First-principles data

Formula  Space group  Case  Method  Average DOS within approximately ±0.2 eV of the Fermi level [states/eV per atom]
Sn3S2Se2Te2  P3m1  using the Pt3S2Se2Te2 cell parameters  BEEF-vdW  0.322